{"formula": "monoclinic Hf2Li6Mg3N12Zr4", "sg": "C2/m", "xc": "r²SCAN", "heat of formation [eV/atom]": -1.5}
{"formula": "ZnBe(CN2)2", "sg": "I212121", "xc": "r²SCAN", "heat of formation [eV/atom]": -0.3}